## isolated neutral S–Cr atom pair, lowest electronic state found, head-on collision, by centre-of-mass energy
scalar-relativistic LDA results
remark: not checked against measurements
distance of closest approach (at 1000 eV): 0.4617 Å
distance of closest approach (at 3000 eV): 0.3045 Å

## isolated neutral Sc–Ta atom pair, lowest electronic state found, head-on collision, by centre-of-mass energy
scalar-relativistic r2SCAN results
remark: not checked against measurements
distance of closest approach (at 300 eV): 0.837 Å
distance of closest approach (at 1000 eV): 0.613 Å
distance of closest approach (at 3000 eV): 0.4379 Å

## isolated neutral Si–Pb atom pair, lowest electronic state found, head-on collision, by centre-of-mass energy
scalar-relativistic Hartree-Fock results
remark: not checked against measurements
distance of closest approach (at 300 eV): 0.838 Å
distance of closest approach (at 1000 eV): 0.593 Å
distance of closest approach (at 3000 eV): 0.4117 Å

## isolated neutral B–Tl atom pair, lowest electronic state found, head-on collision, by centre-of-mass energy
scalar-relativistic CCSD(T) results
remark: not checked against measurements
distance of closest approach (at 300 eV): 0.650 Å
distance of closest approach (at 1000 eV): 0.4349 Å
distance of closest approach (at 3000 eV): 0.2838 Å

## isolated neutral Ge–Ru atom pair, lowest electronic state found, head-on collision, by centre-of-mass energy
scalar-relativistic CCSD(T) results
remark: not checked against measurements
distance of closest approach (at 1 eV): 1.720 Å
distance of closest approach (at 3 eV): 1.662 Å
distance of closest approach (at 10 eV): 1.526 Å
distance of closest approach (at 30 eV): 1.336 Å
distance of closest approach (at 100 eV): 1.092 Å

## isolated neutral Cl–Y atom pair, lowest electronic state found, head-on collision, by centre-of-mass energy
scalar-relativistic Hartree-Fock results
remark: not checked against measurements
distance of closest approach (at 1000 eV): 0.539 Å
distance of closest approach (at 3000 eV): 0.366 Å

## an isolated pair of neutral Zr and Ta atoms, lowest electronic state found, head-on collision, by centre-of-mass energy
scalar-relativistic r2SCAN results
remark: not checked against measurements
distance of closest approach (at 300 eV): 0.934 Å
distance of closest approach (at 1000 eV): 0.699 Å
distance of closest approach (at 3000 eV): 0.516 Å

## isolated neutral Ca–Br atom pair, lowest electronic state found, head-on collision, by centre-of-mass energy
scalar-relativistic CCSD(T) results
remark: not checked against measurements
distance of closest approach (at 1 eV): 1.926 Å
distance of closest approach (at 3 eV): 1.841 Å
distance of closest approach (at 10 eV): 1.651 Å
distance of closest approach (at 30 eV): 1.390 Å
distance of closest approach (at 100 eV): 1.064 Å
distance of closest approach (at 300 eV): 0.795 Å

## isolated neutral Mn–Rb atom pair, lowest electronic state found, head-on collision, by centre-of-mass energy
scalar-relativistic MP2 results
remark: not checked against measurements
distance of closest approach (at 1 eV): 2.717 Å
distance of closest approach (at 30 eV): 1.314 Å
distance of closest approach (at 100 eV): 1.035 Å
distance of closest approach (at 300 eV): 0.804 Å
distance of closest approach (at 1000 eV): 0.574 Å
distance of closest approach (at 3000 eV): 0.3964 Å

## isolated neutral Na–Te atom pair, lowest electronic state found, head-on collision, by centre-of-mass energy
scalar-relativistic LDA results
remark: not checked against measurements
distance of closest approach (at 1 eV): 1.944 Å
distance of closest approach (at 3 eV): 1.804 Å
distance of closest approach (at 10 eV): 1.550 Å
distance of closest approach (at 30 eV): 1.270 Å
distance of closest approach (at 100 eV): 0.991 Å
distance of closest approach (at 300 eV): 0.758 Å

## isolated neutral P–Lu atom pair, lowest electronic state found, head-on collision, by centre-of-mass energy
scalar-relativistic ωB97M-V results
remark: not checked against measurements
distance of closest approach (at 1000 eV): 0.566 Å
distance of closest approach (at 3000 eV): 0.3966 Å

## isolated neutral V–Cu atom pair, lowest electronic state found, head-on collision, by centre-of-mass energy
scalar-relativistic PBE0 results
remark: not checked against measurements
distance of closest approach (at 1 eV): 1.782 Å
distance of closest approach (at 3 eV): 1.641 Å
distance of closest approach (at 10 eV): 1.411 Å
distance of closest approach (at 30 eV): 1.182 Å
distance of closest approach (at 100 eV): 0.934 Å
distance of closest approach (at 300 eV): 0.715 Å

## isolated neutral Rb–Zr atom pair, lowest electronic state found, head-on collision, by centre-of-mass energy
scalar-relativistic Hartree-Fock results
remark: not checked against measurements
distance of closest approach (at 1000 eV): 0.640 Å
distance of closest approach (at 3000 eV): 0.4592 Å

## isolated neutral Re–Bi atom pair, lowest electronic state found, head-on collision, by centre-of-mass energy
scalar-relativistic ωB97M-V results
remark: not checked against measurements
distance of closest approach (at 300 eV): 1.046 Å
distance of closest approach (at 1000 eV): 0.793 Å
distance of closest approach (at 3000 eV): 0.596 Å

## isolated neutral Na–Bi atom pair, lowest electronic state found, head-on collision, by centre-of-mass energy
scalar-relativistic CCSD(T) results
remark: not checked against measurements; less sure, as one determinant describes the pair poorly
distance of closest approach (at 300 eV): 0.799 Å

## an isolated pair of neutral Ti and Ga atoms, lowest electronic state found, head-on collision, by centre-of-mass energy
scalar-relativistic LDA results
remark: not checked against measurements
distance of closest approach (at 1000 eV): 0.524 Å
distance of closest approach (at 3000 eV): 0.3635 Å

## isolated neutral Si–Ta atom pair, lowest electronic state found, head-on collision, by centre-of-mass energy
scalar-relativistic LDA results
remark: not checked against measurements
distance of closest approach (at 300 eV): 0.789 Å
distance of closest approach (at 1000 eV): 0.559 Å
distance of closest approach (at 3000 eV): 0.3909 Å

## isolated neutral Na–Ag atom pair, lowest electronic state found, head-on collision, by centre-of-mass energy
scalar-relativistic LDA results
remark: not checked against measurements
distance of closest approach (at 1000 eV): 0.501 Å
distance of closest approach (at 3000 eV): 0.3317 Å

## isolated neutral Br–Kr atom pair, lowest electronic state found, head-on collision, by centre-of-mass energy
scalar-relativistic r2SCAN results
remark: not checked against measurements
distance of closest approach (at 1000 eV): 0.620 Å
distance of closest approach (at 3000 eV): 0.4349 Å

## isolated neutral Zn–Ru atom pair, lowest electronic state found, head-on collision, by centre-of-mass energy
scalar-relativistic ωB97M-V results
remark: not checked against measurements
distance of closest approach (at 1000 eV): 0.611 Å
distance of closest approach (at 3000 eV): 0.4386 Å

## an isolated pair of neutral Rb and Ru atoms, lowest electronic state found, head-on collision, by centre-of-mass energy
scalar-relativistic MP2 results
remark: not checked against measurements
distance of closest approach (at 1000 eV): 0.654 Å
distance of closest approach (at 3000 eV): 0.4666 Å

## isolated neutral Sc–In atom pair, lowest electronic state found, head-on collision, by centre-of-mass energy
scalar-relativistic r2SCAN results
remark: not checked against measurements
distance of closest approach (at 1 eV): 2.138 Å
distance of closest approach (at 3 eV): 1.968 Å
distance of closest approach (at 10 eV): 1.700 Å
distance of closest approach (at 30 eV): 1.416 Å
distance of closest approach (at 100 eV): 1.101 Å
distance of closest approach (at 300 eV): 0.835 Å

## isolated neutral N–Ni atom pair, lowest electronic state found, head-on collision, by centre-of-mass energy
scalar-relativistic r2SCAN results
remark: not checked against measurements
distance of closest approach (at 1000 eV): 0.3646 Å
distance of closest approach (at 3000 eV): 0.2261 Å

## isolated neutral Ga–Cd atom pair, lowest electronic state found, head-on collision, by centre-of-mass energy
scalar-relativistic Hartree-Fock results
remark: not checked against measurements
distance of closest approach (at 1000 eV): 0.630 Å
distance of closest approach (at 3000 eV): 0.4555 Å